- tetragonal TiGeO₄ in I-4m2: SG4 atomic volume 11 Å³ per atom
- HgIn4Sb4S in R3m, -1% uniaxial strain along [1-100]: hybrid DFT (HSE06) atomic volume 33 Å³ per atom